Computed values

Within r²SCAN on HSE06 geometries, Mn on Hf's site in HfZrO4 (space group Pc) (polar orthorhombic phase, Hf and Zr in alternate (001) planes, charge +1, spin 2, about C1 symmetry) (remark: a state with opposed spins is lower; the ground state is unsure) is found to have a total hafnium spin population of 0.00 electrons, a total manganese spin population of 2.84 electrons, a total oxygen spin population of 1.15 electrons and a total zirconium spin population of 0.01 electrons.